First-principles data

| compound | space group | case | functional | remark | substitution energy [eV] |
|---|---|---|---|---|---|
| rhombohedral AlGaAs₂ | R3m, rhombohedral | Al-site Mg (site 2 of 2), 1 in 8 | vdW-DF-cx | doubtful: it includes the strain energy of another functional's geometry | 0.80 |
| trigonal ReSnS₃Se | P3m1, trigonal | Sn-site Ta, 1 in 4 | vdW-DF-cx | doubtful: it includes the strain energy of another functional's geometry | -2.59 |